1. hydroxylated anatase TiO2(001), with 4.7 terminal OH per nm², reaction O-TiI3* + H2O → O-TiI2(OH)* + HI (co-reactant's ligand exchange; following O-H* + TiI4 → O-TiI3* + HI; the grafted Ti is bonded to one O and one OH of the surface), 1.28 nm² cell: r2SCAN+rVV10 r(Ti-O), bond formed, in the product geometry 1.76 Å, r(H-O), bond formed, in the product geometry 0.97 Å